Compound	System	Theory	Remark	(-1/-3) charge transition level above the VBM of In₀.₅Ga₀.₅As [eV]	(-2/-3) charge transition level above the VBM of In₀.₅Ga₀.₅As [eV]
As vacancy close to the interface between Al₂O₃ and the cation-terminated (001) surface of In₀.₅Ga₀.₅As	interface 1 (Al₂O₃ on the upper cation-terminated (001) face of In₀.₅Ga₀.₅As), 7.9 Å into In₀.₅Ga₀.₅As, bonded to 2 Ga + 2 In	HISS	one site in one model; one charge is only metastable; the defect moves or rebonds away from this site; not converged with the cell's size; the same calculation in HSE06 missed its lab check	1.27	1.14